We ran HSE06 on Mg2RuH4 in Cmcm and found that its calculated band gap is 1.62 eV.
We ran GGA-PBE on HfTaAl3C4 in P-6m2 and found that its volume is 11.6 Å³ per atom.
When Sn2(BO3)Cl in P321 is calculated with GGA-PBE, the formation energy is -1.65 eV per atom.
When Rb2MnCl4 in P21/m is calculated with GGA-PBE, the largest atomic moment is 4.13 μB, the magnetisation is 0.00 T and the lead of parallel spins over the best other order is -1 meV per magnetic atom. In the lab, Rb2MnCl4 (tetragonal, I4/mmm) shows an ordered moment of 4.4 μB (for Mn, 4.2 K).
When MnNi4H4 in I4/m is calculated with r²SCAN, the volume is 7.1 Å³ per atom.
We ran r²SCAN on strontium azide in Fd-3m and found that its magnetic moment is 0.00 μB per atom.
We ran HSEsol on Li2Mg3Te4 in P-42m and found that its magnetic moment is 0.00 μB per atom.
When Nb9Se in P2_1/m is calculated with r2SCAN+rVV10, the volume is 17.8 Å³ per atom.
We ran r2SCAN+rVV10 on As4TeSe5 in P1 and found that its magnetic moment is 0.00 μB per atom.
When RbYS2 in R-3m is calculated with HSE06, the calculated least direct gap is 4.02 eV and the density is 3.62 g/cm³.
We ran HSE06 on Rb2PtHg in Fm-3m and found that its calculated band gap is 0.09 eV.
We ran r2SCAN+rVV10 on Na3MnNH2 in P4/nmm and found that its density is 2.40 g/cm³, its energy above competing phases is 86 meV/atom and its cohesive energy is 2.61 eV/atom.
When Ti3Pt3Sn2Si in P3m1 is calculated with r²SCAN, the density is 9.77 g/cm³, the energy above competing phases is 26 meV/atom and the cohesive energy is 5.65 eV/atom.
When Hf2In5 in P4/mbm is calculated with r²SCAN, the calculated band gap is 0.00 eV.
We ran the RPA on formation and cohesion (on PBEsol's orbitals) on MoPt3 in Pmmn and found that its formation energy by the RPA is -0.32 eV per atom.
When ReIr3 in R-3 is calculated with r²SCAN, the bulk modulus is 390 GPa.
We ran r²SCAN on KNaCaPb in F-43m and found that its formation energy is -0.34 eV per atom.
When BaIr2As2 in I4/mmm is calculated with r²SCAN, the magnetic moment is 0.00 μB per atom.
When V8O7F2 in R-3m is calculated with r2SCAN+U+rVV10, the largest atomic moment is 2.19 μB and the magnetisation is 0.00 T.
We ran r²SCAN on rock-salt magnesium selenide in Fm-3m and found that its density is 4.19 g/cm³, its energy above competing phases is 11 meV/atom and its cohesive energy is 3.58 eV/atom. When it is measured, the density is 4.21 g/cm³ (rock salt). When MgSe (phase not stated) is measured, the cohesive energy is 662 kJ/mol (heats of formation).
When Cs2SrPt2 in Ibam is calculated with GGA-PBE, the volume is 42.6 Å³ per atom.
We ran r2SCAN+rVV10 on SmBi3 in Im-3m and found that its density is 9.34 g/cm³, its energy above competing phases is 228 meV/atom and its states at Fermi level is 0.45 per eV per atom.
When Cs2SnSb2S6 in P-3 is calculated with r2SCAN+rVV10, the volume is 30.1 Å³ per atom.
We ran r2SCAN+rVV10 on GdClF in R3m and found that its density is 5.74 g/cm³, its energy above competing phases is 210 meV/atom and its cohesive energy is 5.16 eV/atom.